First-principles data

Formula	Symmetry	Method	Result
Cu2ZnGe5P8	C2	r²SCAN+rVV10	volumetric mass density 4.36 g/cc; formation energy with respect to competing phases 4 meV atom⁻¹; E_coh per atom 3.83 eV/atom
trigonal Pb5SnTe6	P-3m1	vdW-DF-cx	volumetric mass density 7.95 g/cc
LaSi3O2	P-3m1	DFT-r2SCAN	volumetric mass density 3.95 g/cc; formation energy with respect to competing phases 67 meV atom⁻¹; E_coh per atom 5.86 eV/atom
PdSi4O9N2	P-1	r²SCAN+rVV10	volumetric mass density 2.93 g/cc; formation energy with respect to competing phases 125 meV atom⁻¹; E_coh per atom 5.93 eV/atom